DFT results

| Formula | System | Functional | Remark | Result |
|---|---|---|---|---|
| aqueous C8H5O4⁻ | singlet, protonated at carboxyl O; ligand, in any protonation state: phthalate | ωB97M-V/SMD//B3LYP-D4 with 12 explicit outer waters | - | average total charge on the outer waters (IAO analysis) -0.23 e |
| monoclinic HfO2 | point defect P_Hf, charge 0, spin 1/2, about C1 symmetry, nucleus: O with 3 Hf at 2.06 to 2.16 Å, 2.76 Å from the atom with the most spin | HSE | this charge is never the stable one | principal component of A(¹⁷O) with the smallest absolute value -10.9 MHz; oxygen-17 hyperfine interaction tensor eigenvalue with the middle absolute value -11.0 MHz; largest-magnitude principal value of the ¹⁷O hyperfine tensor -23.4 MHz; core contribution to the ¹⁷O Fermi contact term 2.96 MHz |
| adsorbed O2 on a fluorinated wz-ZnO (10-10) surface carrying 11.9 F atoms per nm² | coverage 0.75 per nm², intact | r2SCAN+rVV10 | not checked against measurements; the surface is metastable, as it has a lower form | adsorption energy (negative if bound) -0.19 eV |
| gas-phase reaction Ir(allyl)(C2H4)2 → Ir(allyl)(C2H4) + C2H4 | - | a collision-limit estimate on ωB97M-V//PBE0-D3(BJ) | not checked against measurements | log10 of the upper-bound first-order rate constant (s⁻¹) in the high-pressure limit at 200 °C 2.0; log10 of the upper-bound first-order rate constant (s⁻¹) in the high-pressure limit at 300 °C 4.9; log10 of the upper-bound first-order rate constant (s⁻¹) in the high-pressure limit at 400 °C 6.9 |
| the gas-phase ion-pair formation e⁻ + CoCl2(py) → CoCl2⁻ + pyridine⁺ + e⁻ | py: pyridine | PBE0-D3(BJ)//ωB97X-D3(BJ) | not checked against measurements | 0 K thermochemical threshold energy 7.86 eV |
| amorphous InGaZnO4 of low density (5.24 g/cm³) | Ga atom (neighbours O at 1.88, 1.94, 2.00 and 2.04 Å; H at 1.59 Å; nearest metal Zn at 3.06 Å; 1.59 Å from the defect) at an O vacancy holding one H (charge 0; as H on metal; the missing O was bonded to 2 Ga and 1 Zn; nearest metals Ga at 1.8 Å, Ga at 2.0 Å, Zn at 2.3 Å, In at 3.4 Å and In at 3.9 Å) | LAK on r2SCAN geometries | a learned potential made the glass; it may ionize in a larger cell; this form is never the stable one in HSE06 | spin-up minus spin-down s-electron count in the atomic PAW sphere 0.016 electrons; spin-up minus spin-down p occupancy of the atom's PAW sphere 0.020 electrons; l = 2 spin population in the atom's PAW augmentation sphere 0.003 electrons |
| reaction CH3CH2C(a) → CH3CHC(a) + H(a) on δ-Ni2Si(100), Ni termination, b < a < c axis convention | - | rev-vdW-DF2 | not checked against measurements | reaction energy relative to isolated adsorbed species, without coadsorbate interactions -0.02 eV |
| Ru(EtCp)(dmpd) adsorbed on Ru(0001) precovered with 0.6 (EtCp) per nm² | 1.59 nm² cell, dmpd: 2,4-dimethylpentadienyl | RPBE//rev-vdW-DF2 | the same calculation in rev-vdW-DF2 missed its lab check on clean surfaces | adsorption energy E_ads (negative = bound) 0.65 eV; ΔE_ads relative to the clean surface (positive = weaker adsorption) 0.03 eV |
| the reaction Co(CH3N(CH2)CH2CH2N(CH3)CH3)Cl2* → CoCl2* + CH3N(CH2)CH2CH2N(CH3)CH3* on Co/Si-terminated CoSi(100) | - | r2SCAN+rVV10//rev-vdW-DF2 | this method puts whole depositions too far uphill; the slab's lower magnetic state isn't used | reaction energy relative to isolated adsorbed species, without coadsorbate interactions -0.35 eV |
| amorphous In-Ga-Zn-O (In:Ga:Zn = 1:3:2) | O atom (bonded to 1 In, 1 Ga and 2 Zn; 3.21 Å from the defect) at interstitial H (charge +1; as a hydroxyl; nearest metals Zn at 2.4 Å, In at 2.4 Å, Zn at 2.5 Å, Zn at 2.7 Å and Zn at 2.7 Å) | r²SCAN | not checked against measurements; a learned potential made the glass; without the cell's charged background, about 0.2 eV higher per unit of positive charge; with the core hole its sign may differ | initial-state oxygen 1s core-electron binding energy minus its mean value in the film without defects 0.15 eV; change in the atom's initial-state O 1s binding energy on introducing the defect 0.33 eV |
| tetragonal ZrO2 | point defect Pt_i | r2SCAN with HSE06 band edges | a lower state may be missing; an unsure finite-size correction | zero-phonon line (ZPL) for electron capture at q = +4 2.88 eV; Franck-Condon shift dFC for capture of an electron by a center of charge +4 1.57 eV; average phonon energy ⟨ħω⟩ for electron trapping at a defect of charge +4 64 meV; Huang–Rhys factor (lower bound) for electron capture in the +4 charge state 24.3; classical NMP barrier (e⁻ capture, initial charge state +4) 0.27 eV; full width at half maximum of the emission band at 300 K for electron capture at charge +4 0.81 eV |
| a shorted capacitor of wurtzite GaN (0001) between Ti-ended TiN(111) electrodes | 8 cation planes thick, rock-salt TiN strained to fit the film, abrupt single-domain model | r2SCAN+rVV10 | this method missed its lab check; the electrode is strained by up to 6.6%; carriers spilled into the film in r2SCAN+rVV10, so barriers and fields reflect a pinned band edge, not the interface; includes any change in the interface's bonding | switching-induced shift of the electron injection barrier (P away from minus toward the electrode) -0.80 eV; switching-induced shift of the electron injection barrier, extrapolated to a thick film (P away from minus toward the electrode) -0.77 eV; effective screening length λ -0.026 Å |